Simulation summary

We ran LDA on a neutral V_Zr center in ZrTiPd [P4/mmm] (54-atom supercell, elemental reference states) (remark: doubtful: it includes the strain energy of another functional's geometry) and found that its formation energy E_f is 3.82 eV.
We ran PBEsol+D3(BJ) on a neutral V_N center (site 1 of 3) in ordered In0.6Al0.4N [R-3m] (70-atom supercell, elemental reference states) (remark: doubtful: it includes the strain energy of another functional's geometry) and found that its formation energy E_f is 2.79 eV.
We ran HSE06 on a neutral Ir_i center in IrAl5 [I4/mcm] (supercell size: 48 atoms, chemical potential limit: Al-rich) (remark: doubtful: it includes the strain energy of another functional's geometry) and found that its formation energy E_f is 1.77 eV.
We ran HSE06 on a neutral Pt_Ag center (site 1 of 2) in Pt3Ag4 [R3] (supercell size: 28 atoms, chemical potential limit: Ag-rich) (remark: doubtful: it includes the strain energy of another functional's geometry) and found that its formation energy E_f is -0.01 eV.
When a neutral Mg_Sn center in MgIn2SnO6 [R3] (40-atom supercell, elemental reference states) is calculated with r2SCAN, the formation energy E_f is 2.45 eV.
When a neutral Bi-on-Fe antisite in FeBiO4 [I41md] (36-atom cell, from the pure elements) is calculated with r2SCAN+rVV10 (remark: doubtful: it includes the strain energy of another functional's geometry), the formation energy E_f is 1.09 eV.
When a neutral V_Zr center (site 3 of 3) in ZrTaC2 [P3m1] (36-atom supercell, elemental reference states) is calculated with HSE06 (remark: doubtful: it includes the strain energy of another functional's geometry), the formation energy E_f is 8.33 eV.
We ran SevenNet-0 (machine-learned potential) on a neutral S vacancy (next to 1 As and 2 In) in a sheet of InAsS3 (20-atom cell, from the pure elements) and found that its formation energy E_f is 0.95 eV.
We ran PBEsol on a neutral Ga_Rh center in YRhGa [Pnma] (24-atom supercell, elemental reference states) and found that its formation energy E_f is 0.57 eV.
When a neutral V_P center (site 1 of 2) in ordered InP0.5Sb0.5 [P1] (36-atom supercell, elemental reference states) is calculated with r2SCAN (remark: doubtful), the formation energy E_f is 2.08 eV.
When a neutral Li interstitial in SrBiO3 [R3] (30-atom cell, from the pure elements) is calculated with MACE-MPA-0 (machine-learned potential), the formation energy E_f is -1.79 eV.
We ran r2SCAN-L on a neutral N_i center in NbPt12Zn3 [P4/mmm] (32-atom supercell, elemental reference states) (remark: doubtful: it includes the strain energy of another functional's geometry) and found that its formation energy E_f is 2.63 eV.
When a neutral V_Sn center in Pd13Sn2 [P-1] (supercell size: 30 atoms, chemical potential limit: Pd-rich) is calculated with MACE-MPA-0 (machine-learned potential), the formation energy E_f is 1.33 eV.
We ran HSE06 on a neutral F vacancy (site 2 of 3) in FrY2F7 [Cmmm] (30-atom cell, from the pure elements) (remark: doubtful: it includes the strain energy of another functional's geometry) and found that its formation energy E_f is 6.81 eV.
When a neutral V_B center in AlBN2 [P3m1] (36-atom supercell, elemental reference states) is calculated with SevenNet-l3i5 (machine-learned potential), the formation energy E_f is 3.89 eV.
We ran r2SCAN on a neutral Ba_i center in barium metaniobate [C2/m] (27-atom supercell, elemental reference states) and found that its formation energy E_f is 0.48 eV.
We ran r2SCAN on a neutral Zr interstitial in Zr4GaSnN2 [P-6m2] (32-atom cell, from the pure elements) (remark: doubtful) and found that its formation energy E_f is 1.60 eV.
We ran PBEsol on a neutral In vacancy (site 1 of 5) in In5AlN5As [P1] (24-atom cell, from the pure elements) (remark: doubtful: a missing or small moment may come from starting with too little spin, or none) and found that its formation energy E_f is 1.54 eV.
When a neutral Ge_Si center in Ba2CuGeSi2 [Fmmm] (24-atom supercell, elemental reference states) is calculated with r2SCAN+SOC (remark: doubtful: it includes the strain energy of another functional's geometry), the formation energy E_f is -0.19 eV.
When a neutral Au_Zn center in Y2AuZn [Fm-3m] (32-atom supercell, elemental reference states) is calculated with MACE-MPA-0 (machine-learned potential), the formation energy E_f is -1.09 eV.
When a neutral V_Sr center in SrCaCuGe2Si [Fmmm] (24-atom supercell, elemental reference states) is calculated with SevenNet-l3i5 (machine-learned potential), the formation energy E_f is 2.73 eV.
We ran r2SCAN on a neutral Sn_Zr center in Hf2Zr2SnS10 [P-1] (30-atom supercell, elemental reference states) (remark: doubtful: it includes the strain energy of another functional's geometry) and found that its formation energy E_f is 4.15 eV.
We ran OFR2 on a neutral La vacancy in LaAg4Sn [F-43m] (24-atom cell, from the pure elements) (remark: doubtful: it includes the strain energy of another functional's geometry) and found that its formation energy E_f is 1.91 eV.
We ran r2SCAN on a neutral Sn vacancy (site 3 of 3) in Sr2Ag3AlSn4 [P-4m2] (30-atom cell, from the pure elements) and found that its formation energy E_f is 1.50 eV.
We ran HSE06 on a neutral V_Al center in Ag7Al [P4/mmm] (supercell size: 32 atoms, chemical potential limit: Ag-rich) (remark: doubtful: it includes the strain energy of another functional's geometry) and found that its formation energy E_f is 0.57 eV.
We ran PBEsol on a neutral Si_Mn center (site 2 of 2) in Na2MnSiSe4 [P-4] (32-atom supercell, elemental reference states) and found that its formation energy E_f is 1.54 eV.
When a neutral V_Cu center in CuGe2P3 [Imm2] (30-atom supercell, elemental reference states) is calculated with BEEF-vdW (remark: doubtful: it includes the strain energy of another functional's geometry), the formation energy E_f is 0.85 eV.
We ran SOGGA on a neutral V_Sb center (site 2 of 6) in InGa6AsSb6 [P1] (42-atom supercell, elemental reference states) (remark: doubtful: it includes the strain energy of another functional's geometry) and found that its formation energy E_f is 2.05 eV.
When a neutral Zr vacancy (site 1 of 2) in Zr2MoN3 [C2/m] (36-atom cell, from the pure elements) is calculated with HSE06 (remark: doubtful: it includes the strain energy of another functional's geometry), the formation energy E_f is 4.43 eV.
We ran LDA on a neutral V_Se center in ordered WS0.5Se0.5Te [P3m1] (24-atom supercell, elemental reference states) (remark: doubtful: it includes the strain energy of another functional's geometry) and found that its formation energy E_f is 3.63 eV.
When a neutral P_Al center (site 2 of 6) in Al3NP2 [P3m1] (36-atom supercell, elemental reference states) is calculated with PBEsol+D3 (remark: doubtful: it includes the strain energy of another functional's geometry), the formation energy E_f is 1.94 eV.
When a neutral P vacancy (next to 3 Mo and 3 Ta) in Ta2WMoP4 [P-6m2] (32-atom cell, from the pure elements) is calculated with MACE-MPA-0 (machine-learned potential), the formation energy E_f is 2.91 eV.